Computed values

LaCN2F, (110) film, about 13 Å thick (on the ordered crystal's own axes)
functional: r2SCAN meta-GGA
ionization potential: 5.52 eV

Cu2In2SeS3 in C2
functional: HSE06 hybrid DFT
cell volume per atom: 22.3 Å3/atom

Ir3Zn in I4/mmm
functional: PET-OMAD-S (machine-learned potential)
frequency of the lowest Γ-point optical mode (negative values denote imaginary frequencies): 147.1 cm-1

Au8Ag3Ga2 in Cmmm, neutral silver-on-gold antisite defect (AgAu) (9-fold site), supercell size: 26 atoms
functional: r2SCAN meta-GGA
mean outward relaxation of the nearest neighbours around the defect: 0.012 Å
largest displacement of a host atom: 0.067 Å

Fr2NiF6 in Fm-3m, neutral H interstitial, 36-atom cell
functional: DFT (PBEsol)
net magnetic moment of the simulation cell (spin only): 1.002 Bohr magnetons
maximum local spin moment: 0.346 Bohr magnetons

Ir3InAl2 in P4/mmm, indium-site silver (AgIn), 1 of 4 replaced
functional: HLE17
electronic DOS in a window of about ±0.4 eV centered on the Fermi energy: 0.283 states/eV per atom

SrMg2Zn2In2 in R-3m, neutral zinc vacancy (VZn), supercell size: 49 atoms
functional: r2SCAN+SOC
electronic DOS in a window of about ±0.4 eV centered on the Fermi energy: 0.296 states/eV per atom

MnRh5Cu2 in I4/mmm
functional: r2SCAN meta-GGA
remark: doubtful
frequency of the lowest Γ-point optical mode (negative values denote imaginary frequencies): 113.3 cm-1

Mg2ScNi9 in R-3m, Cd substituting for Mg, 1 in 6
functional: r2SCAN meta-GGA
substitution energy: 0.55 eV

cubic boron phosphide, boron-site tellurium (TeB), 1 of 27 replaced
functional: r2SCAN+rVV10
remark: doubtful: the moment doesn't fit the electron count, so bands are partly filled on this k-mesh
net magnetic moment of the simulation cell (spin only): 0.774 Bohr magnetons
maximum local spin moment: 0.065 Bohr magnetons

Mg3S2Se in Immm, (100) surface plane, 5.6-Å-thick slab
functional: HSE06 hybrid DFT
computed smallest direct gap: 1.452 eV

ordered Zn0.5Cd1.5As2O7 in P1
functional: r2SCAN meta-GGA
remark: doubtful: the cell and its end members may not have kept one structure
mixing energy relative to Zn2As2O7 and Cd2As2O7 in the P-1 structure: 0.532 meV per atom

quadruple perovskite YMn3Al4O12
functional: SevenNet-0 (machine-learned potential)
remark: not the ground state
isotropic shear modulus μ (Hill approximation): 110.2 GPa
Young's modulus E in the Hill approximation: 275.0 GPa
C11: 319.9 GPa
C12: 112.7 GPa
C44: 114.8 GPa
Voigt-Reuss-Hill Poisson ratio ν_VRH: 0.248

FeAl6 in Cmcm, Sn substituting for Fe, 25% Sn
functional: r2SCAN meta-GGA
electronic DOS in a window of about ±0.4 eV centered on the Fermi energy: 0.405 states/eV per atom

CuSn2As3 in Cc, (010) surface plane, 18.7-Å-thick slab
functional: DFT (PBEsol)
vacuum work function: 4.53 eV

Hf3S5Te in P31m, freestanding sheet, 1L nanosheet
functional: mBEEF
remark: doubtful: it includes the strain energy of another functional's geometry
E_f: -1.56 eV/atom